DFT results

crystal & space group & case & method & remark & result & observed \\
\hline
intermetallic MgAl$_{2}$ & Fd$\bar{3}$m & neutral Al-on-Mg antisite, 48-atom host supercell & PBEsol & - & mean outward shift of the defect site's first shell of neighbours -0.017 Å; largest shift of a host atom 0.033 Å & - \\
double perovskite Ba$_{2}$YRuO$_{6}$ & - & Hf substitutional on Y, substitution level 1/4 & PBEsol & - & lattice constant a 8.267 Å; mean distance from the doped site to its 6 nearest neighbours 2.096 Å; change in volume per atom -1.608 % & - \\
MoSTe & Cm & 2D sheet, thickness of 3 layers & LDA & - & computed band gap 0.44 eV & - \\
WSeTe & P6$_{3}$mc & 2D sheet, thickness of 3 layers & LDA & doubtful & work function 3.59 eV & - \\
beta-Zn$_{2}$V$_{2}$O$_{7}$ (110) & - & d$_{slab}$ = 15.1 Å & HSE06 & - & electron affinity 4.86 eV & - \\
cubic Ag2O & Pn-3m & neutral Li interstitial, 24-atom cell & r²SCAN & - & computed widest gap near the Fermi level 0.202 eV; computed gap between filled and empty levels 0.000 eV & undoped Ag2O (Pn-3m): band gap = 1.2 eV (300 K) \\
PbSi$_{4}$C$_{5}$ & R3m & - & PBEsol & - & density of states within about 0.4 eV of the Fermi level 0.048 states/eV per atom & - \\
PdNi2 & I4/mmm & - & PBE & - & net magnetic moment 0.54 μB per atom & - \\
delta3-MoN & - & neutral interstitial B atom, 32-atom host supercell, Mo-rich regime & PET-MAD-S 1.6 (machine-learned potential) & - & formation energy 2.98 eV & - \\
ThCu$_{2}$Si$_{2}$ (thorium copper silicide) & I4/mmm & - & r²SCAN & - & lattice constant a 4.119 Å; lattice constant c 9.741 Å & a = 4.104, c = 9.864 Å (ThCr2Si2 type, X-ray diffraction) \\
ordered Zr$_{0.5}$Ti$_{0.5}$O$_{2}$ (001) & P2$_{1}$ & d$_{slab}$ = 15.4 Å & PBE & - & electron affinity 1.62 eV & - \\
rock-salt TaC (001) & Fm$\bar{3}$m & d$_{slab}$ = 4.5 Å & r²SCAN & - & density of states within about 0.2 eV of the Fermi level 0.333 states/eV per atom & - \\
ordered Ge$_{0.5}$SiSn$_{0.5}$C (11$\bar{2}$0) & P3m1 & d$_{slab}$ = 7.0 Å & MACE-MPA-0 (machine-learned potential) & - & surface energy 0.88 J/m² & - \\
ordered K$_{0.5}$Rb$_{0.5}$Mg$_{2}$AsS & C222 & - & PET-MAD-S 1.6 (machine-learned potential) & - & formation energy -1.00 eV per atom & - \\
fcc Cu & - & neutral interstitial H atom, 27-atom supercell, referenced to the pure elements & PBE & doubtful: it includes the strain energy of another functional's geometry & formation energy 0.67 eV & - \\
Sb$_{2}$AsPO$_{8}$ & Pm & - & PBE+D3(BJ) & - & hole mass (harmonic mean over directions) 0.767 m_e; shear modulus (Hill average) 24.68 GPa; Young's modulus (Hill average) 60.91 GPa; highest zone-centre vibration of the computed cell 1010 cm⁻¹; energy of mixing from SbAsO4 and SbPO4 in the P21/m structure 6.070 meV/atom; Poisson's ratio (Hill average) 0.234 & - \\